Calculated properties

Within DFT-LDA, NiRh3Al6 in #38 (remark: doubtful: it includes the strain energy of another functional's geometry) is found to have an energy of mixing from Ni2Al3 and Rh2Al3 in the I4/mmm structure of 7.517 meV/atom.